DFT results

When CsSrH$_2$F in P4/mmm (+3% (001) biaxial strain) is calculated with r²SCAN, the calculated min. direct gap is 3.261 eV.